Within r2SCAN+rVV10, AgSbTe₃ (space group R3̄m) is found to have a mean atomic volume of 28.4 Å³ per atom.
The (10-10) surface of Sc2CrCo3 (space group P63/mmc) was studied in r2SCAN+rVV10, where its surface energy γ equals 2.26 J m⁻².
Within r2SCAN meta-GGA, CuNiSi₂ (space group Cmcm) is found to have a DOS at EF of 0.20 per eV per atom.
Within r2SCAN meta-GGA, ZrMg₂O₃ (space group I4̄m2) is found to have a formation energy from the elements of -2.89 eV atom⁻¹.
Within r2SCAN+U, NiW2O6 (space group Immm) is found to have a mass density of 8.25 g/cm³, an energy relative to the most stable decomposition products of 117 meV atom⁻¹ and a DOS at EF of 0.15 per eV per atom.
Within r2SCAN meta-GGA, YSc4N5 (space group P-1) is found to have a mass density of 4.67 g/cm³, an energy relative to the most stable decomposition products of 45 meV atom⁻¹ and a cohesive energy of 6.51 eV atom⁻¹.
Within r2SCAN+rVV10, SnSF₂ (space group I4̄) is found to have a computed band gap of 2.08 eV.
Within r2SCAN meta-GGA, BiCrVTi₅ (space group Pmm2) is found to have a shear modulus of 57 GPa and a Young's modulus of 144 GPa.
Ga₂BaGeTe₅ (space group P1̄) was studied in r2SCAN meta-GGA, where its mean atomic volume equals 35.9 Å³ per atom.
ilmenite-type PbCaO₃ was studied in r2SCAN meta-GGA, where its mass density equals 6.78 g/cm³, its energy relative to the most stable decomposition products equals -20 meV atom⁻¹ and its cohesive energy equals 4.65 eV atom⁻¹.
The (101̄) surface of RuFeSr₂O₆ (space group C2/m) was studied in r2SCAN meta-GGA (remark: may be polar), where its surface energy γ equals 1.35 J m⁻².
Within r2SCAN meta-GGA, CoFe₄Nb₂Zr (space group R3m) is found to have a mass density of 8.08 g/cm³, an energy relative to the most stable decomposition products of 80 meV atom⁻¹, a cohesive energy of 5.30 eV atom⁻¹ and a DOS at EF of 0.84 per eV per atom.
MnNH·NH₃ (space group P2₁/c) (transition: Néel) was studied in HSE06 fit to orders, Monte Carlo, where its T_N from exchange constants fitted to HSE06 energies of spin configurations equals 955 K.
Al₄Ga₇As₁₁ (space group R3m) was studied in AMSET (on r2SCAN's bands), where its electron drift mobility in the PV cell equals 3811.8 cm2/V·s and its μp in the cell equals 225.0 cm2/V·s.
Nb₈Si (space group C2/m) was studied in r2SCAN meta-GGA, where its mean atomic volume equals 17.6 Å³ per atom.
RhCo₃ (space group P6₃/mmc) was studied in r2SCAN meta-GGA, where its net magnetization equals 1.61 Bohr magnetons per atom.